Computed values

| Compound | Space group | System | Theory | Remark | Result | experiment |
|---|---|---|---|---|---|---|
| InAl₃P₂As₂ | Pm | under biaxial strain of +2.4% in the (001) plane, other dimensions fixed | MS2 | - | hole mass (harmonic mean over directions) 0.242 m_e | - |
| In3SbS4 | I-42m | - | PBEsol | doubtful: the gap is so narrow that the bands may be crossed or inverted | calculated smallest direct gap 0.775 eV | - |
| Ge₂Si | C2/m | at a pressure of 8 GPa | PBE | - | lowest optical phonon at the zone centre (negative if imaginary) 75.81 cm⁻¹ | - |
| KCu₂NbSe₄ (potassium copper niobium selenide) | Ama2 | at a pressure of 1 GPa | PW91 | doubtful | mean electron mass 1.42 electron masses | - |
| KMnVF₆ (potassium manganese vanadium fluoride) | Imma | - | PBE+U | - | energy of formation -3.1 eV per atom | - |
| intermetallic V₃Fe₂Ir | Pmma | - | PBE | - | energy of formation -0.2 eV per atom | - |
| TaMo₃S₈ (tantalum molybdenum sulfide) | P6̄m2 | - | PBE+D3(BJ) | - | volume 18 Å³ per atom | - |
| VFeN₂ (vanadium iron nitride) | P4̄m2 | -2% uniaxial strain parallel to [100] | PBEsol | - | lattice constant c 4.243 Å; density 5.721 g/cm³; mean distance to the nearest neighbour 1.841 Å; shortest distance from N to its first shell of neighbours 1.828 Å; longest distance from N to its first shell of neighbours 1.875 Å; mean transverse strain 0.801 % | - |
| perovskite KNiF3 | Pm-3m | - | MACE-MPA-0 (machine-learned potential) | - | volume 13 Å³ per atom | - |
| GePbCSn | P3m1 | - | PBEsol | - | density of states within about 0.2 eV of the Fermi level 0.465 states/eV per atom; mean Fermi velocity 7.051 10⁵ m/s | - |
| ordered Cd₀.₂Zn₀.₈Se | I4̄m2 | -2.4% (001) biaxial strain | PBE | - | strain normal to the (001) plane 2.794 % | - |
| SnZr₅N₈ (tin zirconium nitride) | R3̄m | - | LDA | doubtful: it includes the strain energy of another functional's geometry | energy of formation -1.5 eV per atom | - |
| ilmenite CdSnO3 | R-3 | +0.8% uniaxial strain along [0001] | PBEsol | - | lattice constant a 5.483 Å; lattice constant c 15.11 Å; density 7.068 g/cm³; mean distance to the nearest neighbour 2.096 Å; shortest distance from O to its first shell of neighbours 2.062 Å; longest distance from O to its first shell of neighbours 2.231 Å | unstrained CdSnO3 (ilmenite, R-3): a = 5.453, c = 14.96 Å (298 K); unstrained CdSnO3 (perovskite type, Pnma): density = 7.615 g/cm³ (X-ray cell volume) |
| Be₂BiI (beryllium bismuth iodide) | P3m1 | - | PBE+D3(BJ) | - | lowest optical phonon at the zone centre (negative if imaginary) 36.69 cm⁻¹ | - |
| intermetallic ZrTiPd₂Sn₂ | P4̄m2 | - | PBE | - | bulk modulus 118 GPa | - |
| ordered GeS₁.₅Se₀.₅ | - | sheet | GLLB-SC | doubtful | mean electron mass 0.29 electron masses | - |